First-principles data

1. monoclinic Hf5 Se1 in C2/m, No. 12: r²SCAN average distance from the Se site to its 12 nearest neighbors 3.055 Å